DFT results

r²SCAN run on Mg8Pd2In in C2/m finished: absorptive part of the interband relative permittivity at 3 eV = 7.0, absorptive part of the interband relative permittivity at 5 eV = 2.6
r²SCAN run on NiPd2V in I4/mmm finished: ΔEf = -0.20 eV atom⁻¹
r2SCAN+U run on FeGa2GeO6 in C2/c finished: modulus of rigidity = 75.9 GPa, E-modulus = 200 GPa, Poisson coefficient = 0.32, crystallographic density Dx = 5.66 g/cm^3, bulk modulus −V(∂P/∂V) = 184 GPa, elastic anisotropy index Aᵁ = 0.62
r2SCAN+rVV10 shifted to the HSE06 gap run on C18H10Cl2 in P-1 finished: n(589 nm) at 6° from the a axis = 1.62, refractive index at 589 nm in a direction 28° from the b axis = 2.66, index of refraction at 589 nm for light polarized 26° from the c-axis = 2.95
r²SCAN run on NdBiO4 in P2/c (remark: 4f levels left out) finished: calculated bandgap = 1.21 eV
r²SCAN run on IrKN2Na2 in Pnnm finished: density of states effective mass for electrons = 7.9 m_e, effective density of states in the conduction band at 300 K = 5.6e+20 per cm³, energy separation between the two lowest conduction bands = 0.00 eV, hole eff. mass = 1.7 m_e, hole density-of-states effective mass = 6.8 m_e, valence-band effective DOS at 300 K = 4.5e+20 per cm³
r²SCAN run on HfZr5 in P6/mmm finished: absorptive part of the interband relative permittivity at 0.5 eV = 62, absorptive part of the interband relative permittivity at 0.75 eV = 48, absorptive part of the interband relative permittivity at 1 eV = 36, absorptive part of the interband relative permittivity at 1.25 eV = 34, absorptive part of the interband relative permittivity at 1.5 eV = 27, absorptive part of the interband relative permittivity at 2 eV = 23
r²SCAN run on MgScZn in P63/mmc finished: lightness in the CIE L*a*b* color space = 75, redness (a*) = 2, yellowness (b*) = -2, CIE 1976 a,b chroma = 3
r2SCAN+rVV10 run on Br6GdNa3 in P21/c finished: C46 = -0.2 GPa
r²SCAN run on Ag2AlSc6 in Immm finished: Sc 3d PDOS at EF (states/eV/Sc atom) = 0.95, Ag 4d PDOS at EF (states/eV/Ag atom) = 0.061, Al 3p PDOS at EF (states/eV/Al atom) = 0.24
r²SCAN run on GaHf4Ru5 in P4/mmm finished: absorptive part of the interband relative permittivity at 0.5 eV = 20, absorptive part of the interband relative permittivity at 0.75 eV = 14, absorptive part of the interband relative permittivity at 1 eV = 13, absorptive part of the interband relative permittivity at 1.25 eV = 19, absorptive part of the interband relative permittivity at 1.5 eV = 22, absorptive part of the interband relative permittivity at 2 eV = 20
r²SCAN run on AgPd8Te2 in C2/m finished: mean Bader charge on palladium atoms = -0.11 e, mean Bader charge on silver atoms = 0.13 e, mean Bader charge on tellurium atoms = 0.37 e
r²SCAN run on Ba2CrH6 in Fm-3m finished: mean atomic volume = 14.6 A^3/atom
r²SCAN run on GdHf2LaO7 in Imma finished: mean atomic volume = 13.8 A^3/atom
r²SCAN run on Ge2La2NiPd in P-6m2 finished: modulus of rigidity = 28.6 GPa, E-modulus = 77.8 GPa, Poisson coefficient = 0.36, crystallographic density Dx = 7.31 g/cm^3, bulk modulus −V(∂P/∂V) = 88.7 GPa, elastic anisotropy index Aᵁ = 0.22
r2SCAN+U+rVV10 run on Cl6CuNp in C2/m finished: average volume of copper atoms by Bader partitioning = 10.9 Å3, average volume of neptunium atoms by Bader partitioning = 18.4 Å3, average volume of chlorine atoms by Bader partitioning = 29.3 Å3